| Compound | Case | Functional | Remark | Fermi level above the 4H-SiC VBM at which charge states +1 and 0 have equal formation energy [eV] | +1/0 transition level below the CBM of 4H-SiC [eV] | E_t − E_v (+1/0), a-SiO2 [eV] | Trap level (+1/0) below E_C of a-SiO2 [eV] | Fermi level above the 4H-SiC VBM at which charge states 0 and -1 have equal formation energy [eV] | 0/-1 transition level below the CBM of 4H-SiC [eV] |
|---|---|---|---|---|---|---|---|---|---|
| C_i near the SiO2/4H-SiC interface on the polar c-plane faces | 6.8 Å into 4H-SiC from interface 1 (Si-face (0001), SiO2/4H-SiC), 1 C + 2 Si bonds at q = +2, 1 C + 3 Si bonds at q = -2 | HSE06 hybrid DFT | one site in one model; this method missed its lab check | 1.70 | 1.44 | 3.77 | 3.70 | 2.39 | 0.75 |